Computed values

- (2×2) phase of fcc-site O on Ir(111) at 1/4 ML coverage, surface Ir atom (bonded to 9 Ir, and to Cl of the adsorbate; 1.2 Å below the adsorbate-free surface's top heavy atom) beside intact adsorbed SiMeCl3, θ = 0.98 nm⁻²: r2SCAN+rVV10 (remark: at best metastable, as a reacted form is lower) shortest Ir–Ir bond length 2.71 Å, d_max(Ir–Ir) 2.73 Å, Ir–Cl bond length to the adsorbate 2.62 Å
- O_3≡Si• dangling-bond centre near the interface of nitrided SiO2 on Si0.75Ge0.25(110) strained to Si, 6.1 Å into the amorphous SiO2 from interface 1, total charge 0, reaction: Si• + HF → Si-F + H: HSE06 + transition-state theory with a kT/h prefactor (remark: one path at one site in one model; the released atom ends up bonded, not free; the reactants have a lower arrangement; not checked against measurements) log10(k_forward [s⁻¹]), ZPE included, at 125 °C 3.0, log10(k_forward [s⁻¹]), ZPE included, at 400 °C 7.3
- In-Ga-Zn oxide (amorphous, 5:1:3 metal atomic ratio), O atom (bonded to 2 Ga and 2 Zn; 3.05 Å from the defect) at an O vacancy (charge 0; the missing O was bonded to 3 In and 1 Zn; nearest metals Zn at 1.7 Å, In at 2.0 Å, In at 2.2 Å, In at 2.8 Å and Zn at 3.0 Å): r2SCAN (remark: such values missed their lab check; a learned potential made the glass; it may ionize in a larger cell) electric quadrupole coupling constant C_Q of the O-17 nucleus 1.84 MHz, quadrupole asymmetry parameter η 0.49
- heavily tantalum-doped β-Ga2O3 (C2/m) with dopants occupying 4.17% of the gallium sites (1.6×10²¹ atoms/cm³), periodically repeated neutral dopants, site with 6 O neighbors and point symmetry m, r2SCAN lattice constants of the pristine host, no SOC: HSE06 on r2SCAN geometries (remark: not checked against measurements; one dopant per cell can't show mixed charge states) free electrons per dopant 1
- rutile GeO2 [P4_2/mnm, No. 136], arsenic–vacancy defect pair (As(Ge)–V(O)), charge 0, spin 1/2, about Cs symmetry, nucleus: O with 3 Ge at 1.86 to 1.96 Å, 1.96 Å from the atom with the most spin, mean of 2 alike: r2SCAN on HSE06 geometries (remark: this charge is never the stable one; in a test radical the isotropic part was over 25% off the all-electron value) ¹⁷O A_iso -86.5 MHz, anisotropic ¹⁷O hyperfine coupling constant b (A∥ = a + 2b) -8.45 MHz
- clean (111) surface of copper, C atom (in C8H13Pt; bonded to H, 2 C and Pt; one of 4 alike) of the adsorbed product of the step Pt(MeCp)Me3 → Pt(MeCp)Me2* + Me*, θ = 1.14 nm⁻²: PBEsol ΔSCF on r2SCAN+rVV10 geometries (remark: not checked against measurements; the product may have lower forms; the hole is probably overscreened in this small cell; a charge-transfer final state, so the main line may lie higher) core-level C 1s binding-energy shift (relative to C bonded to H, 2 C and Pt in gaseous Pt(MeCp)Me3, C-C 1.43 Å, C-Pt 2.33 Å, after adding the adsorbate-free surface's work function) -0.63 eV
- zinc-blende InP [F-43m], Ru on In's site, net spin 1 μB at charge 0 and 2 μB at charge -1: HSE06 (remark: such values missed their lab check) spectral width of the emission at T = 0 K (h⁺ capture, initial q = -1) 0.14 eV
- the reaction MoO2(acac)2* → MoO2(acac)* + acac* on Mo(321) precovered with 5.4 CH3 per nm², 1.67 nm² cell, acac: acetylacetonate: rev-vdW-DF2 (remark: this method missed its lab check on clean surfaces' barriers; the layer rearranges into a higher form than its reference, and a lower one may exist; the barrier may be far too high, as the path may not begin at the reactant's lowest pose; the search may have missed a lower arrangement of the layer; DFT didn't follow the whole path) reaction barrier measured from the adsorbed reactant 1.39 eV